Calculated properties

When gaseous NbF5(AsH3) (name: (arsine)pentafluoroniobium) is calculated with binary-encounter-Bethe (BEB) theory on G0W0 levels//ωB97X-D3(BJ) (remark: not checked against measurements), the rate coefficient for ionization by electron impact (Maxwell–Boltzmann distribution, k_BT_e = 2 eV) is 8.4e-17 m³/s, the rate coefficient for ionization by electron impact (Maxwell–Boltzmann distribution, k_BT_e = 3 eV) is 1.1e-15 m³/s, the rate coefficient for ionization by electron impact (Maxwell–Boltzmann distribution, k_BT_e = 5 eV) is 1e-14 m³/s and the rate coefficient for ionization by electron impact (Maxwell–Boltzmann distribution, k_BT_e = 10 eV) is 7.2e-14 m³/s.
When the point defect Zn<sub>i</sub> in zincblende Si<sub>0.5</sub>Ge<sub>0.5</sub> (an ordered alloy, charge +1, spin 1/2, about Td symmetry, nucleus: Ge with 4 Si at 2.40 Å, 4.81 Å from the atom with the most spin, mean of 4 alike) is calculated with HSE06, the Voronoi spin population of the atom is 0.000 electrons, the PAW-sphere s spin population of the atom is 0.001 electrons and the net p-electron spin within the atom's projector augmented-wave sphere is -0.001 electrons.
We ran HSE06 on r2SCAN geometries on an O atom (bonded to 1 In and 2 Ga; 2.53 Å from the defect) at an O vacancy (charge +2; the missing O was bonded to 1 In and 2 Ga; nearest metals Ga at 2.0 Å, Ga at 2.3 Å, In at 2.5 Å, Ga at 2.9 Å and Ga at 3.1 Å) in amorphous In-Ga-O with In:Ga = 1:2 (remark: such values missed their lab check; a learned potential made the glass) and found that its ¹⁷O NMR quadrupolar coupling parameter C_Q is 4.60 MHz.
When AlCl3 adsorbed on Al-terminated RuAl(100) precovered with 1.9 PF3 per nm² (1.07 nm² cell) is calculated with optB88-vdW//rev-vdW-DF2 (remark: the same calculation in rev-vdW-DF2 missed its lab check on clean surfaces), the adsorption energy (negative values indicate binding) is -2.56 eV and the shift in adsorption energy vs. the clean surface (positive if weaker) is 0.02 eV.
We ran LAK on r2SCAN geometries on an O atom (bonded to 1 In and 3 Zn; 3.10 Å from the defect) at an O vacancy with one H 2.3 Å away (charge -1; as H on metal; the missing O was bonded to 1 In and 3 Zn; the metals nearest to the vacant site are In at 1.5 Å, Zn at 1.7 Å, Zn at 1.9 Å, Zn at 2.4 Å and Zn at 3.4 Å) in amorphous In-Zn-O with In:Zn = 1:1 (remark: such values missed their lab check; a learned potential made the glass; it may ionize in a larger cell; metals trap two of the electrons, and in HSE06 such forms are almost never as stable as charge +1) and found that its ¹⁷O NMR quadrupolar coupling parameter C_Q is -2.21 MHz.
When an ordered monolayer of the alcohol C10H5F17O (R-OH → RO* + ½ H2, R = 1H,1H,2H,2H-perfluorodecyl) on bare Pt(111) surface is calculated with r2SCAN+rVV10 on rev-vdW-DF2 geometries (remark: not checked against measurements; a small difference, which magnifies errors), the reaction energy per additional molecule as coverage goes from 2.50 to 3.00 nm⁻² (negative if favourable) is -0.7 eV and the reaction energy per additional molecule as coverage goes from 3.00 to 3.75 nm⁻² (negative if favourable) is -0.6 eV.
We ran RPBE//rev-vdW-DF2 on the reaction SiF* → F* + Si* on Si-terminated tetragonal WSi2(112) precovered with 12.1 O per nm² (surface cell area 1.24 nm²) (remark: the surface itself rearranges; the layer rearranges into a higher form than its reference, and a lower one may exist; may include a further rebuilding of the surface) and found that its E<sub>a</sub>,rev (from separately adsorbed products) is 0.98 eV and its ΔΔE_TS (covered − clean, each vs. gas phase) is 0.51 eV.
We ran RPBE on rescaled rev-vdW-DF2 geometries on subsurface chlorine occupying an interstitial position in Ta(110) (Cl areal density 1.6 nm⁻², energetically preferred site between 2.15 and 4.3 Å deep) (remark: the same calculation in rev-vdW-DF2 missed its lab check on pure metals) and found that its Cl absorption energy relative to gas-phase HCl − ½ H<sub>2</sub> (negative = exothermic) is 3.21 eV and its ΔE relative to on-surface Cl is 5.24 eV.